Calculated properties

With scalar-relativistic r2SCAN, we obtain for an isolated pair of neutral Cd and Bi atoms (lowest electronic state found, spin-unrestricted) a net number of unpaired spins (1 Å apart) of 1, a net number of unpaired spins (1.1 Å apart) of 1, a net number of unpaired spins (1.2 Å apart) of 1, a net number of unpaired spins (1.3 Å apart) of 1, a net number of unpaired spins (1.4 Å apart) of 1 and a net number of unpaired spins (1.5 Å apart) of 1.
With DFT-r2SCAN, we obtain for the 14 non-hydroxyl O atoms (those within 4 Å of the defect) at interstitial H (charge -1; as a hydroxyl; nearest metals In at 2.6 Å, In at 2.7 Å, Ga at 2.9 Å, Ga at 3.0 Å and Ga at 3.2 Å) in amorphous In-Ga oxide (In:Ga = 1:2) (remark: not checked against measurements; a learned potential made the glass; metals trap two of the electrons, and in HSE06 such forms are almost never as stable as charge +1; includes a lasting rearrangement of the glass; without the cell's charged background, about 0.2 eV higher per unit of positive charge) a mean initial-state O 1s binding-energy shift (relative to the same atoms without the defect) of -0.04 eV.
Calculations on layered hexagonal GaN doped with 33.3 cat% Sc, held flat (wz (0001) in-plane lattice, ε∥ = 0%, 1 SQS, Ga32Sc16N48) with r2SCAN+rVV10 yield a mean Bader charge of Ga of 1.68 e, a mean Bader charge of Sc of 1.88 e and a mean Bader charge of N of -1.75 e.
With a collision-limit estimate on ωB97M-V//PBE0-D3(BJ), we obtain for the gas-phase reaction ZrCl4(OMe2) → ZrCl4 + Me2O (remark: not checked against measurements) a log10 of an upper bound on the high-pressure rate constant in s⁻¹ (200 °C) of 9.5, a log10 of an upper bound on the high-pressure rate constant in s⁻¹ (300 °C) of 10.9 and a log10 of an upper bound on the high-pressure rate constant in s⁻¹ (400 °C) of 11.9.
With rev-vdW-DF2, we obtain for CH3C(CH2)NC(CH3)NCCH2 on Ni-terminated δ-Ni2Si(100), axes b < a < c a shortest bond from adsorbate C to surface Ni of 1.90 Å, a shortest bond from adsorbate N to surface Si of 1.86 Å, a shortest bond from adsorbate N to surface Ni of 1.95 Å, a longest C-C bond length within the adsorbate of 1.51 Å and a longest C-N bond length within the adsorbate of 1.43 Å.
With transition-state theory on CCSD(T)//PBE0-D3(BJ), we obtain for the gas-phase reaction GaMe2(NMe2) → GaHMe2 + MeN=CH2 (remark: not checked against measurements) a log10 of the high-pressure rate constant in s⁻¹ (200 °C) of -5.3, a log10 of the high-pressure rate constant in s⁻¹ (300 °C) of -2.0 and a log10 of the high-pressure rate constant in s⁻¹ (400 °C) of 0.3.
With ωB97M-V//ωB97X-D3(BJ), we obtain for the gas-phase dissociation CoH(CO)4⁻ (rearranged) → Co(CO)4⁻ + H (remark: not checked against measurements; far from the other functionals; the double hybrid and the other functionals disagree) a dissociation energy at 0 K of 0.58 eV.
Calculations on the short-circuited Ru(0001)/Pca2_1-Hf0.5Zr0.5O2(111)/Ru(0001) heterostructure (6 cation planes thick, ordered alloy, hcp Ru strained to fit the film, abrupt single-domain model, polarization counted from cubic fluorite, with Nb in place of all the outermost cations and 1/2 O added for each outermost cation at its top interface, at the bottom electrode) with RPBE on r2SCAN+rVV10 geometries (remark: the same calculation in r2SCAN+rVV10 missed its lab check; includes any change in the interface's bonding) yield a change in the electron barrier on polarization switching (pointing away from the electrode minus toward it) of -0.11 eV.
Calculations on the reaction O-[C3H9Si]* + HfCl4 → O-HfCl3* + [C3H9Si]Cl at a full inhibitor layer of (dimethylamino)trimethylsilane (bound by SiMe3(NMe2) + H* → SiC3H9* + C2H7N; 2.8 per nm²) on Cu2O(100) with 5.6×10¹⁴ cm⁻² bridging OH (copper native oxide model) (1.43 nm² supercell) with HSE06-D3(BJ)//r2SCAN+rVV10 (remark: not checked against measurements; other bonds change too) yield a reaction energy (from the separated reactants to the adsorbed products) of 1.20 eV and a reaction energy (from the separated reactants to the separated products) of -0.44 eV.
With DFT-r2SCAN, we obtain for an ordered substitutional alloy with Sn occupying 1/8 of the Al sites in aluminium nitride (P63mc) (hexagonal wurtzite, P3m1-symmetric Al7SnN8 cell with no net charge, stretched along [0001], free of lateral and shear stress) (remark: run without spin, though a magnetic state lies lower at the highest stress) a strain energy (at 11.9% tensile strain) of 136.9 meV/atom and a strain energy (at 12.5% tensile strain) of 149.5 meV/atom.
Calculations on nitrogen substituting for oxygen in amorphous indium gallium zinc oxide (In:Ga:Zn = 3:2:1) (nearest neighbors of the original O atom: Ga (1.89 Å), Zn (1.94 Å), In (2.18 Å), In (2.49 Å)) with HISS (remark: a learned potential made the glass; not checked against measurements, and a related check on crystals missed; a single hole may be bound too weakly; one site in one model) yield an effective correlation energy U of 0.44 eV.
With r2SCAN ΔSCF on r2SCAN+rVV10 geometries, we obtain for a C atom (in C6H18HfN3; bonded to 3 H and N; one of 6 alike) of the adsorbed product of the step O-H* + Hf(NMe2)4 → O-Hf(NMe2)3* + HNMe2 on (110) surface of GaAs with one OH group bound to each outermost gallium atom and one hydrogen atom to each outermost arsenic atom (coverage 0.74 × 10¹⁴ cm⁻²) (remark: its lab check passed, but had no case like this; the surface is metastable, as it has a lower form; the product may have lower forms) a core-level C 1s binding energy (from the vacuum level of the adsorbate-free surface, calibrated to one measured line) of 290.11 eV.
Calculations on polar orthorhombic (Pca21) Hf0.5Zr0.5O2 with La on 3.12% of the cation sites, Y on 3.12% of the cation sites and compensating vacancies on 1.56% of the O sites (stress-free, one quasi-random Hf15Zr15LaYO63 cell, single domain, axis 1 the long one and 3 along the polarization as counted from fluorite) with r2SCAN+rVV10 yield a clamped-ion piezoelectric constant e33 of 0.59 C/m², an internal-strain part of the piezoelectric constant e33 of -2.17 C/m² and a clamped-ion elastic constant C33 of 424 GPa.
Calculations on a Cl atom (in Cl3HOW; bonded to W; accepting an H bond from O) of the adsorbed product of the step O-WCl4* + H2O → O-WCl3(OH)* + HCl (earlier: WCl5 binds at O-H and loses Cl as HCl) on α-cristobalite SiO2 (101) with silanol number αOH = 4.9 nm⁻² (single silanols) (coverage 0.61 × 10¹⁴ cm⁻²) with HSE06 ΔSCF on r2SCAN+rVV10 geometries (remark: its lab check passed, but had no case like this; the product may have lower forms) yield a core-level Cl 2p3/2 binding energy (from the vacuum level of the adsorbate-free surface, calibrated to one measured line) of 204.41 eV.
Calculations on the gas-phase dissociative electron attachment e⁻ + Zr(NMe2)(OH)3 → Zr(NMe2)(OH)2 + OH⁻ with PBE0-D3(BJ)//ωB97X-D3(BJ) (remark: not checked against measurements) yield a thermochemical threshold energy at 0 K of 3.60 eV.
With DFT-HSE06, we obtain for an oxygen–hydrogen defect pair (O_i–H_i) in hexagonal lanthanum sesquioxide (P-3m1) (charge 0, spin 1/2, about Cs symmetry, nucleus: La with 7 O at 2.32 to 2.68 Å, 2.32 Å from the atom with the most spin) (remark: this charge is never the stable one) a net spin on the atom (in its Voronoi cell) of 0.026 electrons, a net s spin on the atom (in its PAW sphere) of 0.003 electrons, a net p spin on the atom (in its PAW sphere) of 0.008 electrons, a net d spin on the atom (in its PAW sphere) of 0.012 electrons and a net f spin on the atom (in its PAW sphere) of 0.004 electrons.